Simulation summary

Within PBEsol, GaY2CaO (P4/mmm) (remark: without LO-TO splitting) is found to have a top zone-centre optical mode of 433 cm-1.